Q: What does HSE06 + SOC give for the In0.25Al0.75N/Al0.625Ga0.375N heterojunction on Al0.75Ga0.25N(10−10)?
A: The calculated E_g(Al0.625Ga0.375N) is 4.65 eV.